Computed values

When C15 V2Zr is calculated with PW91, the density of states N(E) averaged over approximately E_F ± 0.2 eV is 1.818 states/eV per atom.

When body-centered cubic niobium metal is calculated with PW91, the density of states N(E) averaged over approximately E_F ± 0.2 eV is 1.536 states/eV per atom and the mean carrier speed at the Fermi energy is 5.558 10⁵ m/s.

We ran PW91 on platinum (Pt) (space group Fm-3m) (-2.4% uniaxial strain along [110]) and found that its density of states N(E) averaged over approximately E_F ± 0.2 eV is 1.863 states/eV per atom, its mean carrier speed at the Fermi energy is 4.051 10⁵ m/s, its energy relative to the unstrained structure is 5.155 meV/atom and its uniaxial stress σ (positive in tension) is -5.305 GPa.

Experiment gives NbC (Fm-3m) a shear modulus of 188 GPa (B1, 300 K), a Young's modulus of 580 GPa, a C11 of 620 GPa (rock salt, single crystal) and a C12 of 200 GPa (rock salt, single crystal). We ran PBEsol on rock-salt niobium monocarbide (space group Fm-3m) and found that its density of states N(E) averaged over approximately E_F ± 0.2 eV is 0.361 states/eV per atom, its mean carrier speed at the Fermi energy is 8.205 10⁵ m/s, its G_VRH is 213.7 GPa, its polycrystalline Young's modulus (Hill) is 524.9 GPa, its C11 is 718.8 GPa and its C12 is 123.3 GPa.